Within DFT-r2SCAN, an In atom (neighbours O at 2.06, 2.07, 2.15, 2.27 and 2.36 Å; nearest metal Zn at 3.05 Å; 5.45 Å from the defect) at an O vacancy holding one H (charge 0; as H on metal; the missing O was bonded to 2 In, 1 Ga and 1 Zn; nearest metals In at 2.1 Å, Zn at 2.2 Å, In at 2.3 Å, Ga at 3.2 Å and Ga at 3.4 Å) in amorphous InGaZnO4 (cooled at 270 K/ps) (remark: a learned potential made the glass; it may ionize in a larger cell; this form is never the stable one in HSE06) is found to have a s-channel spin population in the atom's projector augmented-wave sphere of 0.003 electrons, a p-electron spin moment of the atom within its PAW sphere of 0.001 electrons and a d-projected spin population within the atomic PAW sphere of 0.000 electrons.